Relaxed structures from a DFT study of the reaction SiCl4 → SiCl3* + Cl* (dissociative adsorption) on bare TiN(100)

They can include metastable forms and reference structures, such as a clean host or a free molecule. Learned potentials proposed many of the starting structures, and made any amorphous part.

A slab (Cl4N52SiTi52), relaxed in r2SCAN+rVV10 with the first 52 atoms held:
109
Lattice="10.77 0 0 0 10.77 0 0 0 25" pbc="T T F"
N 0 0 6
Ti 2.071 0.414 6
N 4.142 0.828 6
Ti 6.213 1.243 6
N 8.285 1.657 6
Ti 10.356 2.071 6
N 1.657 2.485 6
Ti 3.728 2.9 6
N 5.799 3.314 6
Ti 7.87 3.728 6
N 9.941 4.142 6
Ti 1.243 4.557 6
N 3.314 4.971 6
Ti 5.385 5.385 6
N 7.456 5.799 6
Ti 9.527 6.213 6
N 0.828 6.628 6
Ti 2.9 7.042 6
N 4.971 7.456 6
Ti 7.042 7.87 6
N 9.113 8.285 6
Ti 0.414 8.699 6
N 2.485 9.113 6
Ti 4.557 9.527 6
N 6.628 9.941 6
Ti 8.699 10.356 6
Ti 0 0 8.112
N 2.071 0.414 8.112
Ti 4.142 0.828 8.112
N 6.213 1.243 8.112
Ti 8.285 1.657 8.112
N 10.356 2.071 8.112
Ti 1.657 2.485 8.112
N 3.728 2.9 8.112
Ti 5.799 3.314 8.112
N 7.87 3.728 8.112
Ti 9.941 4.142 8.112
N 1.243 4.557 8.112
Ti 3.314 4.971 8.112
N 5.385 5.385 8.112
Ti 7.456 5.799 8.112
N 9.527 6.213 8.112
Ti 0.828 6.628 8.112
N 2.9 7.042 8.112
Ti 4.971 7.456 8.112
N 7.042 7.87 8.112
Ti 9.113 8.285 8.112
N 0.414 8.699 8.112
Ti 2.485 9.113 8.112
N 4.557 9.527 8.112
Ti 6.628 9.941 8.112
N 8.699 10.356 8.112
N 0.001 0 10.232
Ti 2.07 0.42 10.211
N 4.142 0.828 10.238
Ti 6.207 1.268 10.233
N 8.281 1.661 10.236
Ti 10.351 2.069 10.212
N 1.66 2.489 10.236
Ti 3.743 2.929 10.235
Ti 7.841 3.744 10.234
N 9.943 4.142 10.237
Ti 1.27 4.563 10.234
Ti 9.503 6.208 10.233
N 0.828 6.627 10.238
Ti 2.928 7.027 10.233
Ti 7.027 7.842 10.234
N 9.11 8.282 10.236
Ti 0.42 8.7 10.212
N 2.489 9.11 10.236
Ti 4.563 9.502 10.233
N 6.628 9.942 10.237
Ti 8.701 10.351 10.211
N 5.795 3.323 10.252
N 3.324 4.975 10.253
Ti 5.386 5.385 10.254
N 7.448 5.795 10.252
N 4.975 7.447 10.252
Ti 0 0 12.226
Ti 4.127 0.802 12.229
Ti 8.308 1.655 12.228
Ti 1.654 2.461 12.228
Ti 9.969 4.127 12.228
Ti 0.802 6.644 12.229
Ti 9.117 8.308 12.228
Ti 2.462 9.116 12.228
Ti 6.644 9.969 12.228
N 3.716 2.882 12.343
Ti 5.814 3.194 12.315
N 7.889 3.715 12.342
Ti 3.195 4.956 12.316
Ti 7.576 5.813 12.315
N 2.883 7.054 12.342
Ti 4.957 7.577 12.315
N 7.055 7.888 12.342
N 2.063 0.412 12.378
N 6.223 1.219 12.379
N 10.359 2.063 12.378
N 1.22 4.548 12.379
N 9.551 6.222 12.379
N 0.412 8.707 12.379
N 4.548 9.55 12.379
N 8.707 10.359 12.378
N 5.386 5.385 12.702
Si 5.385 5.385 14.415
Cl 5.809 3.258 14.916
Cl 3.259 4.962 14.916
Cl 7.514 5.809 14.914
Cl 4.963 7.512 14.915

A slab (Cl4N52SiTi52), relaxed in r2SCAN+rVV10 with the first 52 atoms held:
109
Lattice="10.77 0 0 0 10.77 0 0 0 25" pbc="T T F"
N 0 0 6
Ti 2.071 0.414 6
N 4.142 0.828 6
Ti 6.214 1.243 6
N 8.285 1.657 6
Ti 10.356 2.071 6
N 1.657 2.485 6
Ti 3.728 2.9 6
N 5.799 3.314 6
Ti 7.87 3.728 6
N 9.942 4.142 6
Ti 1.243 4.557 6
N 3.314 4.971 6
Ti 5.385 5.385 6
N 7.456 5.799 6
Ti 9.527 6.214 6
N 0.828 6.628 6
Ti 2.9 7.042 6
N 4.971 7.456 6
Ti 7.042 7.87 6
N 9.113 8.285 6
Ti 0.414 8.699 6
N 2.485 9.113 6
Ti 4.557 9.527 6
N 6.628 9.942 6
Ti 8.699 10.356 6
Ti 0 0 8.112
N 2.071 0.414 8.112
Ti 4.142 0.828 8.112
N 6.214 1.243 8.112
Ti 8.285 1.657 8.112
N 10.356 2.071 8.112
Ti 1.657 2.485 8.112
N 3.728 2.9 8.112
Ti 5.799 3.314 8.112
N 7.87 3.728 8.112
Ti 9.942 4.142 8.112
N 1.243 4.557 8.112
Ti 3.314 4.971 8.112
N 5.385 5.385 8.112
Ti 7.456 5.799 8.112
N 9.527 6.214 8.112
Ti 0.828 6.628 8.112
N 2.9 7.042 8.112
Ti 4.971 7.456 8.112
N 7.042 7.87 8.112
Ti 9.113 8.285 8.112
N 0.414 8.699 8.112
Ti 2.485 9.113 8.112
N 4.557 9.527 8.112
Ti 6.628 9.942 8.112
N 8.699 10.356 8.112
N 0.001 0 10.242
Ti 2.079 0.417 10.234
N 4.142 0.829 10.238
Ti 6.204 1.248 10.244
N 8.282 1.657 10.24
Ti 10.355 2.07 10.226
N 1.658 2.486 10.242
Ti 3.736 2.894 10.238
N 5.799 3.313 10.237
Ti 7.863 3.725 10.232
N 9.941 4.141 10.242
Ti 1.247 4.556 10.225
N 3.316 4.969 10.242
Ti 5.387 5.376 10.233
N 7.456 5.798 10.241
Ti 9.528 6.212 10.225
N 0.829 6.627 10.24
Ti 2.9 7.043 10.225
N 4.971 7.456 10.243
Ti 7.041 7.87 10.225
N 9.113 8.285 10.241
Ti 0.414 8.698 10.225
N 2.486 9.114 10.241
Ti 4.557 9.536 10.231
N 6.627 9.943 10.24
Ti 8.696 10.357 10.226
Ti 0.001 -0.001 12.236
Ti 8.288 1.656 12.237
Ti 1.653 2.487 12.236
Ti 9.941 4.143 12.236
Ti 3.311 4.973 12.236
Ti 7.46 5.804 12.235
Ti 0.827 6.627 12.235
Ti 4.971 7.456 12.237
Ti 9.114 8.284 12.235
Ti 2.483 9.108 12.235
Ti 6.631 9.939 12.237
Ti 4.14 0.825 12.26
Ti 5.801 3.317 12.26
N 2.064 0.412 12.392
N 6.216 1.241 12.389
N 10.356 2.071 12.393
N 3.721 2.904 12.382
N 7.877 3.73 12.385
N 1.242 4.557 12.391
N 5.384 5.393 12.392
N 9.528 6.214 12.392
N 2.899 7.041 12.392
N 7.044 7.871 12.393
N 0.414 8.698 12.392
N 4.558 9.521 12.385
N 8.702 10.354 12.387
Cl 3.996 0.728 15.14
Cl 5.826 3.506 15.134
Cl 7.307 0.54 15.52
Si 5.65 1.632 15.912
Cl 5.411 1.794 17.914

A slab (Cl4N52SiTi52), relaxed in r2SCAN+rVV10 with the first 52 atoms held:
109
Lattice="10.77 0 0 0 10.77 0 0 0 25" pbc="T T F"
N 0 0 6
Ti 2.071 0.414 6
N 4.142 0.828 6
Ti 6.213 1.243 6
N 8.285 1.657 6
Ti 10.356 2.071 6
N 1.657 2.485 6
Ti 3.728 2.9 6
N 5.799 3.314 6
Ti 7.87 3.728 6
N 9.941 4.142 6
Ti 1.243 4.557 6
N 3.314 4.971 6
Ti 5.385 5.385 6
N 7.456 5.799 6
Ti 9.527 6.213 6
N 0.828 6.628 6
Ti 2.9 7.042 6
N 4.971 7.456 6
Ti 7.042 7.87 6
N 9.113 8.285 6
Ti 0.414 8.699 6
N 2.485 9.113 6
Ti 4.557 9.527 6
N 6.628 9.941 6
Ti 8.699 10.356 6
Ti 0 0 8.112
N 2.071 0.414 8.112
Ti 4.142 0.828 8.112
N 6.213 1.243 8.112
Ti 8.285 1.657 8.112
N 10.356 2.071 8.112
Ti 1.657 2.485 8.112
N 3.728 2.9 8.112
Ti 5.799 3.314 8.112
N 7.87 3.728 8.112
Ti 9.941 4.142 8.112
N 1.243 4.557 8.112
Ti 3.314 4.971 8.112
N 5.385 5.385 8.112
Ti 7.456 5.799 8.112
N 9.527 6.213 8.112
Ti 0.828 6.628 8.112
N 2.9 7.042 8.112
Ti 4.971 7.456 8.112
N 7.042 7.87 8.112
Ti 9.113 8.285 8.112
N 0.414 8.699 8.112
Ti 2.485 9.113 8.112
N 4.557 9.527 8.112
Ti 6.628 9.941 8.112
N 8.699 10.356 8.112
N 0.002 0 10.246
Ti 2.069 0.427 10.237
N 4.14 0.825 10.244
Ti 6.209 1.237 10.225
N 8.286 1.658 10.245
Ti 10.365 2.092 10.243
Ti 3.71 2.902 10.231
N 5.797 3.318 10.242
Ti 7.885 3.732 10.229
N 9.94 4.143 10.229
Ti 1.221 4.556 10.245
N 3.311 4.971 10.245
Ti 5.383 5.409 10.22
N 7.459 5.8 10.247
Ti 9.539 6.199 10.241
Ti 2.91 7.041 10.232
Ti 7.022 7.867 10.224
N 9.113 8.282 10.246
Ti 0.424 8.682 10.233
N 2.486 9.115 10.246
Ti 4.56 9.502 10.224
N 6.629 9.94 10.243
Ti 8.702 10.358 10.227
N 1.654 2.49 10.254
N 0.832 6.625 10.255
N 4.969 7.455 10.269
Ti 4.143 0.836 12.237
Ti 8.279 1.651 12.242
Ti 5.803 3.31 12.231
Ti 3.329 4.976 12.243
Ti 7.443 5.807 12.246
Ti 9.122 8.285 12.238
Ti 2.492 9.113 12.246
Ti 6.625 9.934 12.241
Ti 0.003 10.767 12.242
Ti 1.666 2.483 12.319
Ti 9.909 4.141 12.326
N 1.257 4.559 12.304
N 5.389 5.373 12.339
Ti 0.831 6.635 12.315
N 2.9 7.042 12.329
N 7.055 7.875 12.339
N 4.555 9.542 12.338
N 2.075 0.411 12.384
N 6.212 1.24 12.384
N 10.347 2.055 12.36
N 3.741 2.903 12.368
N 7.855 3.723 12.377
N 9.514 6.226 12.36
N 0.415 8.704 12.385
N 8.698 10.354 12.383
Ti 4.967 7.455 12.481
Si 10.693 4.304 14.811
Cl 4.972 7.463 14.803
Cl 1.586 2.881 14.975
Cl 0.939 6.232 14.972
Cl 9.856 4.137 16.699

A slab (Cl4N52SiTi52), relaxed in r2SCAN+rVV10 with the first 52 atoms held:
109
Lattice="10.77 0 0 0 10.77 0 0 0 25" pbc="T T F"
N 0 0 6
Ti 2.071 0.414 6
N 4.142 0.828 6
Ti 6.213 1.243 6
N 8.285 1.657 6
Ti 10.356 2.071 6
N 1.657 2.485 6
Ti 3.728 2.9 6
N 5.799 3.314 6
Ti 7.87 3.728 6
N 9.941 4.142 6
Ti 1.243 4.557 6
N 3.314 4.971 6
Ti 5.385 5.385 6
N 7.456 5.799 6
Ti 9.527 6.213 6
N 0.828 6.628 6
Ti 2.9 7.042 6
N 4.971 7.456 6
Ti 7.042 7.87 6
N 9.113 8.285 6
Ti 0.414 8.699 6
N 2.485 9.113 6
Ti 4.557 9.527 6
N 6.628 9.941 6
Ti 8.699 10.356 6
Ti 0 0 8.112
N 2.071 0.414 8.112
Ti 4.142 0.828 8.112
N 6.213 1.243 8.112
Ti 8.285 1.657 8.112
N 10.356 2.071 8.112
Ti 1.657 2.485 8.112
N 3.728 2.9 8.112
Ti 5.799 3.314 8.112
N 7.87 3.728 8.112
Ti 9.941 4.142 8.112
N 1.243 4.557 8.112
Ti 3.314 4.971 8.112
N 5.385 5.385 8.112
Ti 7.456 5.799 8.112
N 9.527 6.213 8.112
Ti 0.828 6.628 8.112
N 2.9 7.042 8.112
Ti 4.971 7.456 8.112
N 7.042 7.87 8.112
Ti 9.113 8.285 8.112
N 0.414 8.699 8.112
Ti 2.485 9.113 8.112
N 4.557 9.527 8.112
Ti 6.628 9.941 8.112
N 8.699 10.356 8.112
Ti 2.067 0.426 10.236
N 4.14 0.83 10.243
Ti 6.212 1.249 10.224
N 8.286 1.664 10.247
Ti 10.364 2.09 10.241
Ti 3.709 2.899 10.234
N 5.799 3.316 10.243
Ti 7.882 3.757 10.227
N 9.94 4.142 10.232
Ti 1.219 4.555 10.238
N 3.315 4.97 10.244
Ti 5.411 5.389 10.219
Ti 9.52 6.195 10.244
Ti 2.889 7.035 10.233
N 4.97 7.455 10.242
Ti 7.051 7.847 10.222
N 9.117 8.281 10.247
Ti 0.418 8.681 10.236
N 2.485 9.114 10.244
Ti 4.557 9.527 10.228
N 6.63 9.938 10.241
Ti 8.701 10.355 10.225
N 0 10.769 10.245
N 1.653 2.488 10.253
N 7.46 5.8 10.273
N 0.824 6.623 10.257
Ti 4.146 0.832 12.241
Ti 8.281 1.649 12.239
Ti 5.805 3.321 12.238
Ti 3.317 4.969 12.235
Ti 4.975 7.453 12.24
Ti 9.113 8.279 12.247
Ti 2.488 9.114 12.242
Ti 6.628 9.947 12.233
Ti -0.001 10.767 12.242
Ti 1.665 2.483 12.322
N 7.862 3.715 12.349
Ti 9.914 4.134 12.323
N 1.257 4.559 12.299
N 5.372 5.383 12.331
N 9.523 6.223 12.332
Ti 0.843 6.635 12.32
N 7.038 7.89 12.332
N 2.075 0.409 12.384
N 6.213 1.242 12.384
N 10.347 2.054 12.357
N 3.741 2.903 12.365
N 2.912 7.043 12.37
N 0.415 8.703 12.386
N 4.56 9.529 12.383
N 8.697 10.355 12.383
Ti 7.449 5.808 12.484
Si 10.659 4.289 14.841
Cl 7.383 5.883 14.806
Cl 1.608 2.888 14.944
Cl 0.888 6.244 14.973
Cl 9.953 4.066 16.766

A slab (Cl4N52SiTi52), relaxed in r2SCAN+rVV10 with the first 52 atoms held:
109
Lattice="10.77 0 0 0 10.77 0 0 0 25" pbc="T T F"
N 0 0 6
Ti 2.071 0.414 6
N 4.142 0.828 6
Ti 6.213 1.243 6
N 8.285 1.657 6
Ti 10.356 2.071 6
N 1.657 2.485 6
Ti 3.728 2.9 6
N 5.799 3.314 6
Ti 7.87 3.728 6
N 9.941 4.142 6
Ti 1.243 4.557 6
N 3.314 4.971 6
Ti 5.385 5.385 6
N 7.456 5.799 6
Ti 9.527 6.213 6
N 0.828 6.628 6
Ti 2.9 7.042 6
N 4.971 7.456 6
Ti 7.042 7.87 6
N 9.113 8.285 6
Ti 0.414 8.699 6
N 2.485 9.113 6
Ti 4.557 9.527 6
N 6.628 9.941 6
Ti 8.699 10.356 6
Ti 0 0 8.112
N 2.071 0.414 8.112
Ti 4.142 0.828 8.112
N 6.213 1.243 8.112
Ti 8.285 1.657 8.112
N 10.356 2.071 8.112
Ti 1.657 2.485 8.112
N 3.728 2.9 8.112
Ti 5.799 3.314 8.112
N 7.87 3.728 8.112
Ti 9.941 4.142 8.112
N 1.243 4.557 8.112
Ti 3.314 4.971 8.112
N 5.385 5.385 8.112
Ti 7.456 5.799 8.112
N 9.527 6.213 8.112
Ti 0.828 6.628 8.112
N 2.9 7.042 8.112
Ti 4.971 7.456 8.112
N 7.042 7.87 8.112
Ti 9.113 8.285 8.112
N 0.414 8.699 8.112
Ti 2.485 9.113 8.112
N 4.557 9.527 8.112
Ti 6.628 9.941 8.112
N 8.699 10.356 8.112
N 10.768 0.004 10.242
Ti 2.066 0.433 10.235
N 4.144 0.832 10.247
Ti 6.219 1.272 10.237
Ti 10.347 2.094 10.237
Ti 3.738 2.901 10.23
Ti 7.868 3.716 10.248
N 9.937 4.141 10.232
Ti 1.234 4.539 10.241
N 3.314 4.968 10.246
Ti 5.395 5.357 10.221
N 7.458 5.795 10.249
Ti 9.531 6.191 10.229
N 0.83 6.622 10.244
Ti 2.901 7.038 10.227
N 4.972 7.451 10.241
Ti 7.041 7.868 10.225
N 9.113 8.284 10.24
Ti 0.415 8.695 10.222
N 2.485 9.118 10.24
Ti 4.558 9.536 10.224
N 6.627 9.949 10.244
Ti 8.694 10.373 10.231
N 8.285 1.66 10.258
N 1.657 2.487 10.254
N 5.8 3.313 10.274
Ti 4.148 0.835 12.246
Ti 3.319 4.964 12.245
Ti 7.448 5.798 12.248
Ti 0.835 6.634 12.241
Ti 4.968 7.462 12.233
Ti 9.113 8.278 12.234
Ti 2.487 9.117 12.235
Ti 6.629 9.935 12.237
Ti 0 10.757 12.236
Ti 8.281 1.649 12.322
N 10.364 2.055 12.296
Ti 1.656 2.474 12.316
N 3.716 2.896 12.329
N 7.865 3.735 12.342
Ti 9.943 4.173 12.328
N 5.381 5.406 12.328
N 2.074 0.401 12.369
N 6.214 1.23 12.362
N 1.253 4.571 12.357
N 9.526 6.226 12.38
N 2.903 7.044 12.383
N 7.04 7.871 12.384
N 0.416 8.697 12.383
N 4.557 9.526 12.382
N 8.701 10.341 12.361
Ti 5.799 3.318 12.492
Cl 5.68 3.419 14.804
Si 10.103 3.372 14.815
Cl 8.8 1.636 14.974
Cl 1.321 2.446 14.961
Cl 9.922 4.202 16.702

A slab (Cl4N52SiTi52), relaxed in r2SCAN+rVV10 with the first 52 atoms held:
109
Lattice="10.77 0 0 0 10.77 0 0 0 25" pbc="T T F"
N 0 0 6
Ti 2.071 0.414 6
N 4.142 0.828 6
Ti 6.214 1.243 6
N 8.285 1.657 6
Ti 10.356 2.071 6
N 1.657 2.485 6
Ti 3.728 2.9 6
N 5.799 3.314 6
Ti 7.87 3.728 6
N 9.942 4.142 6
Ti 1.243 4.557 6
N 3.314 4.971 6
Ti 5.385 5.385 6
N 7.456 5.799 6
Ti 9.527 6.214 6
N 0.828 6.628 6
Ti 2.9 7.042 6
N 4.971 7.456 6
Ti 7.042 7.87 6
N 9.113 8.285 6
Ti 0.414 8.699 6
N 2.485 9.113 6
Ti 4.557 9.527 6
N 6.628 9.942 6
Ti 8.699 10.356 6
Ti 0 0 8.112
N 2.071 0.414 8.112
Ti 4.142 0.828 8.112
N 6.214 1.243 8.112
Ti 8.285 1.657 8.112
N 10.356 2.071 8.112
Ti 1.657 2.485 8.112
N 3.728 2.9 8.112
Ti 5.799 3.314 8.112
N 7.87 3.728 8.112
Ti 9.942 4.142 8.112
N 1.243 4.557 8.112
Ti 3.314 4.971 8.112
N 5.385 5.385 8.112
Ti 7.456 5.799 8.112
N 9.527 6.214 8.112
Ti 0.828 6.628 8.112
N 2.9 7.042 8.112
Ti 4.971 7.456 8.112
N 7.042 7.87 8.112
Ti 9.113 8.285 8.112
N 0.414 8.699 8.112
Ti 2.485 9.113 8.112
N 4.557 9.527 8.112
Ti 6.628 9.942 8.112
N 8.699 10.356 8.112
Ti 2.071 0.414 10.228
N 4.143 0.828 10.242
Ti 6.208 1.267 10.218
N 8.282 1.657 10.243
Ti 10.349 2.069 10.223
N 1.66 2.488 10.241
Ti 3.751 2.909 10.222
Ti 7.843 3.741 10.227
N 9.936 4.143 10.247
Ti 1.246 4.559 10.226
N 3.318 4.975 10.247
Ti 5.404 5.377 10.244
N 7.456 5.798 10.232
Ti 9.508 6.222 10.239
N 0.829 6.627 10.245
Ti 2.916 7.045 10.236
Ti 7.044 7.845 10.237
Ti 0.405 8.694 10.236
N 2.486 9.113 10.244
Ti 4.563 9.518 10.232
N 6.628 9.941 10.243
Ti 8.7 10.337 10.233
N 10.768 10.768 10.242
N 5.799 3.317 10.272
N 4.975 7.451 10.256
N 9.111 8.281 10.252
Ti 10.765 0.002 12.24
Ti 4.146 0.832 12.239
Ti 8.276 1.664 12.238
Ti 1.653 2.484 12.233
Ti 9.952 4.139 12.239
Ti 3.319 4.97 12.247
Ti 0.83 6.628 12.241
Ti 2.485 9.116 12.242
Ti 6.63 9.945 12.234
N 6.216 1.23 12.332
N 3.709 2.896 12.331
N 7.883 3.719 12.349
N 5.376 5.381 12.33
Ti 7.466 5.771 12.322
Ti 4.965 7.472 12.32
N 7.039 7.885 12.299
Ti 9.114 8.291 12.322
N 2.07 0.418 12.383
N 10.356 2.071 12.383
N 1.243 4.553 12.383
N 9.545 6.205 12.358
N 2.896 7.043 12.385
N 0.42 8.703 12.384
N 4.555 9.54 12.37
N 8.695 10.368 12.364
Ti 5.79 3.306 12.484
Cl 5.707 3.245 14.805
Si 7.309 6.514 14.839
Cl 8.709 8.235 14.944
Cl 5.354 7.513 14.972
Cl 7.533 5.807 16.764
